| Compound | Space group | Theory | Bare conduction-electron plasma energy Ep [eV] | Lowest plasmon energy ħω_pl [eV] | Fraction of incident sunlight absorbed by an opaque specimen [%] | Daylight transmittance of a 10 nm film [%] | ⟨ε2^inter⟩ (800–2500 nm) |
|---|---|---|---|---|---|---|---|
| LaPt4Si12 | Im-3 | r²SCAN | 3.92 | 17.49 | 41 | 30 | 46 |